First-principles data

When CaLaH₅ (I4₁md) is calculated with r2SCAN with spin–orbit coupling, the valence-band spin splitting is 0.00 meV and the conduction-band spin splitting Δc is 0.00 meV. We ran r2SCAN with spin–orbit coupling on GeTe₂O₆ (C2/c) and found that its valence-band spin splitting is 0.00 meV, its k-linear spin-splitting coefficient of the valence band is 0.00 eV Å, its conduction-band spin splitting Δc is 0.00 meV and its conduction band spin splitting parameter αc is 0.00 eV Å. When CsNb₂PS₁₀ (Pc) is calculated with r2SCAN with spin–orbit coupling, the valence-band spin splitting is 3 meV, the conduction-band spin splitting Δc is 11 meV and the conduction band spin splitting parameter αc is 0.14 eV Å. When LiMg₄Ru₂H₁₃ (P6₃/mmc) is calculated with r2SCAN with spin–orbit coupling, the valence-band spin splitting is 0.00 meV, the k-linear spin-splitting coefficient of the valence band is 0.00 eV Å, the conduction-band spin splitting Δc is 0.00 meV and the conduction band spin splitting parameter αc is 0.00 eV Å. We ran r2SCAN with spin–orbit coupling on Ag₄B₉Se₉ (P1̄) and found that its valence-band spin splitting is 0.00 meV, its k-linear spin-splitting coefficient of the valence band is 0.00 eV Å, its conduction-band spin splitting Δc is 0.00 meV and its conduction band spin splitting parameter αc is 0.00 eV Å. When BaNb₂O₄ (Pbcm) is calculated with r2SCAN with spin–orbit coupling, the valence-band spin splitting is 0.00 meV, the k-linear spin-splitting coefficient of the valence band is 0.00 eV Å, the conduction-band spin splitting Δc is 0.00 meV and the conduction band spin splitting parameter αc is 0.00 eV Å. When CaTaO₂N (I4/mcm) is calculated with r2SCAN with spin–orbit coupling, the valence-band spin splitting is 0.00 meV, the k-linear spin-splitting coefficient of the valence band is 0.00 eV Å, the conduction-band spin splitting Δc is 0.00 meV and the conduction band spin splitting parameter αc is 0.00 eV Å. When Ba₃NbP₃O (Pnma) is calculated with r2SCAN with spin–orbit coupling, the valence-band spin splitting is 0.00 meV, the k-linear spin-splitting coefficient of the valence band is 0.00 eV Å, the conduction-band spin splitting Δc is 0.00 meV and the conduction band spin splitting parameter αc is 0.00 eV Å. We ran r2SCAN with spin–orbit coupling on Cs₂TlI₃ (Immm) and found that its valence-band spin splitting is 0.00 meV, its k-linear spin-splitting coefficient of the valence band is 0.00 eV Å, its conduction-band spin splitting Δc is 0.00 meV and its conduction band spin splitting parameter αc is 0.00 eV Å. When BiPaTe₄ (P2/m) is calculated with r2SCAN with spin–orbit coupling, the valence-band spin splitting is 0.00 meV, the k-linear spin-splitting coefficient of the valence band is 0.00 eV Å, the conduction-band spin splitting Δc is 0.00 meV and the conduction band spin splitting parameter αc is 0.00 eV Å. We ran r2SCAN with spin–orbit coupling on Na₄HgAs₂ (R3̄m) and found that its valence-band spin splitting is 0.00 meV, its k-linear spin-splitting coefficient of the valence band is 0.00 eV Å, its conduction-band spin splitting Δc is 0.00 meV and its conduction band spin splitting parameter αc is 0.00 eV Å. We ran r2SCAN with spin–orbit coupling on ZrCl4 (Pca21) and found that its valence-band spin splitting is 5 meV, its k-linear spin-splitting coefficient of the valence band is 0.06 eV Å and its conduction-band spin splitting Δc is 0.00 meV. We ran r2SCAN with spin–orbit coupling on MgTe2 (Pnnm) and found that its valence-band spin splitting is 0.00 meV, its k-linear spin-splitting coefficient of the valence band is 0.00 eV Å, its conduction-band spin splitting Δc is 0.00 meV and its conduction band spin splitting parameter αc is 0.00 eV Å. When K2P3 (Fddd) is calculated with r2SCAN with spin–orbit coupling, the valence-band spin splitting is 0.00 meV, the k-linear spin-splitting coefficient of the valence band is 0.00 eV Å, the conduction-band spin splitting Δc is 0.00 meV and the conduction band spin splitting parameter αc is 0.00 eV Å. We ran r2SCAN with spin–orbit coupling on C₁₃H₁₆N₄O₇ (P1̄) and found that its valence-band spin splitting is 0.00 meV, its k-linear spin-splitting coefficient of the valence band is 0.00 eV Å, its conduction-band spin splitting Δc is 0.00 meV and its conduction band spin splitting parameter αc is 0.00 eV Å. We ran r2SCAN with spin–orbit coupling on Ba(AsF6)2 (P1) and found that its valence-band spin splitting is 3 meV and its conduction-band spin splitting Δc is 0.00 meV. We ran r2SCAN with spin–orbit coupling on TlLuP₂S₆ (P2₁) and found that its valence-band spin splitting is 0.00 meV, its k-linear spin-splitting coefficient of the valence band is 0.07 eV Å, its conduction-band spin splitting Δc is 0.00 meV and its conduction band spin splitting parameter αc is 0.06 eV Å. When K2Cd3O4 (C2/c) is calculated with r2SCAN with spin–orbit coupling, the valence-band spin splitting is 0.00 meV, the k-linear spin-splitting coefficient of the valence band is 0.00 eV Å, the conduction-band spin splitting Δc is 0.00 meV and the conduction band spin splitting parameter αc is 0.00 eV Å. When C32H36N2O4S2 (P-1) is calculated with r2SCAN with spin–orbit coupling, the valence-band spin splitting is 0.00 meV, the k-linear spin-splitting coefficient of the valence band is 0.00 eV Å, the conduction-band spin splitting Δc is 0.00 meV and the conduction band spin splitting parameter αc is 0.00 eV Å. We ran r2SCAN with spin–orbit coupling on C₁₃H₁₇ClN₂O (P1̄) and found that its valence-band spin splitting is 0.00 meV, its k-linear spin-splitting coefficient of the valence band is 0.00 eV Å, its conduction-band spin splitting Δc is 0.00 meV and its conduction band spin splitting parameter αc is 0.00 eV Å. We ran r2SCAN with spin–orbit coupling on C₁₀H₁₄ClNO₃ (P2₁) and found that its valence-band spin splitting is 0.00 meV and its conduction-band spin splitting Δc is 0.00 meV. When C₇H₇MgNO₆ (C2/c) is calculated with r2SCAN with spin–orbit coupling, the valence-band spin splitting is 0.00 meV, the k-linear spin-splitting coefficient of the valence band is 0.00 eV Å, the conduction-band spin splitting Δc is 0.00 meV and the conduction band spin splitting parameter αc is 0.00 eV Å. When BiAuBr₆ (P1̄) is calculated with r2SCAN with spin–orbit coupling, the valence-band spin splitting is 0.00 meV, the k-linear spin-splitting coefficient of the valence band is 0.00 eV Å, the conduction-band spin splitting Δc is 0.00 meV and the conduction band spin splitting parameter αc is 0.00 eV Å. When Ra₂LaSbO₆ (Fm3̄m) is calculated with r2SCAN with spin–orbit coupling, the valence-band spin splitting is 0.00 meV, the k-linear spin-splitting coefficient of the valence band is 0.00 eV Å, the conduction-band spin splitting Δc is 0.00 meV and the conduction band spin splitting parameter αc is 0.00 eV Å.